Computed values

Within r2SCAN meta-GGA, ScCoB2 [Pnma] is found to have a shear elastic modulus of 138 GPa and an elastic modulus of 337 GPa.

Within r2SCAN+rVV10, Li2ZrTeO6 [R3] is found to have a shear elastic modulus of 98 GPa and an elastic modulus of 238 GPa.

Within r2SCAN meta-GGA, Sr₆YAl(BO₃)₆ [R3̄] is found to have a shear elastic modulus of 50 GPa and an elastic modulus of 128 GPa.

Within r2SCAN+rVV10, hafnium triselenide (HfSe₃) [P2₁/m] is found to have a shear elastic modulus of 24 GPa and an elastic modulus of 61 GPa.

Within r2SCAN+U, Mn₂GaTaO₆ [R3] is found to have a shear elastic modulus of 81 GPa and an elastic modulus of 213 GPa.

Y₅Pt₂O₁₂ [C2/m] was studied in r2SCAN meta-GGA, where its shear elastic modulus equals 70 GPa and its elastic modulus equals 184 GPa.

K₂AuSb [Cmcm] was studied in r2SCAN+rVV10, where its shear elastic modulus equals 9 GPa and its elastic modulus equals 24 GPa.

PrRh₂Pb [Pmma] was studied in r2SCAN meta-GGA, where its shear elastic modulus equals 36 GPa and its elastic modulus equals 95 GPa.

Within r2SCAN meta-GGA, CsCl-type ScAu is found to have a shear elastic modulus of 42 GPa and an elastic modulus of 112 GPa.

LaIr₂Si₂ [I4/mmm] was studied in r2SCAN meta-GGA, where its shear elastic modulus equals 108 GPa and its elastic modulus equals 264 GPa.

2H-YCuO₂ was studied in r2SCAN meta-GGA, where its shear elastic modulus equals 36 GPa and its elastic modulus equals 100 GPa.

Within r2SCAN meta-GGA, Zr₆O₁₁ [Pmm2] is found to have a shear elastic modulus of 58 GPa and an elastic modulus of 156 GPa.

Within r2SCAN meta-GGA, Pd₄GaSi [Pmc2₁] is found to have a shear elastic modulus of 47 GPa and an elastic modulus of 128 GPa.

Pd₅In₃ [Pbam] was studied in r2SCAN meta-GGA, where its shear elastic modulus equals 35 GPa and its elastic modulus equals 96 GPa.

Within r2SCAN+rVV10, Zr₃Ge₂ [P4/mbm] is found to have a shear elastic modulus of 88 GPa and an elastic modulus of 216 GPa.

Ca2CrTaO6 [P21/c] was studied in r2SCAN+U, where its shear elastic modulus equals 106 GPa and its elastic modulus equals 268 GPa.

SrIrAl4Si2 [P4/mmm] was studied in r2SCAN meta-GGA, where its shear elastic modulus equals 60 GPa and its elastic modulus equals 150 GPa.

Within r2SCAN meta-GGA, Y₂Pt₂In [P4/mbm] is found to have a shear elastic modulus of 37 GPa and an elastic modulus of 100 GPa.

SrCu₁₁ [I4₁/amd] was studied in r2SCAN meta-GGA, where its shear elastic modulus equals 46 GPa and its elastic modulus equals 121 GPa.

Within r2SCAN+rVV10, wadeite-type Rb₂HfSi₃O₉ is found to have a shear elastic modulus of 49 GPa and an elastic modulus of 121 GPa.

GdMnAl4 [Pmma] was studied in r2SCAN meta-GGA, where its shear elastic modulus equals 65 GPa and its elastic modulus equals 157 GPa.

Pt₄Ag [R3̄m] was studied in r2SCAN meta-GGA, where its shear elastic modulus equals 55 GPa and its elastic modulus equals 152 GPa.

NiTi2O5 [Cmcm] was studied in r2SCAN+U, where its shear elastic modulus equals 75 GPa and its elastic modulus equals 197 GPa.

Within DFT (PBEsol), FeAlSi2 [Cmcm] is found to have a shear elastic modulus of 93 GPa and an elastic modulus of 234 GPa.

Within r2SCAN+U, SnVO₄ [P1̄] is found to have a shear elastic modulus of 100 GPa and an elastic modulus of 259 GPa.

La₄B₆O₁₅ [C2/c] was studied in r2SCAN meta-GGA, where its shear elastic modulus equals 74 GPa and its elastic modulus equals 193 GPa.

Within r2SCAN meta-GGA, sulvanite-type copper tantalum telluride is found to have a shear elastic modulus of 23 GPa and an elastic modulus of 56 GPa.

Within r2SCAN meta-GGA, Sc₃Ga₅O₁₂ [Cm] is found to have a shear elastic modulus of 70 GPa and an elastic modulus of 184 GPa.

Y₂HfCu₄Ge₄ [Imm2] was studied in r2SCAN meta-GGA, where its shear elastic modulus equals 75 GPa and its elastic modulus equals 187 GPa.

Within r2SCAN meta-GGA, VMo₃ [Fm3̄m] is found to have a shear elastic modulus of 109 GPa and an elastic modulus of 287 GPa.

Within r2SCAN meta-GGA, PbSi₂₉N₄₀ [Pm] is found to have a shear elastic modulus of 123 GPa and an elastic modulus of 316 GPa.

SrAuIn [Pnma] was studied in r2SCAN meta-GGA, where its shear elastic modulus equals 21 GPa and its elastic modulus equals 56 GPa.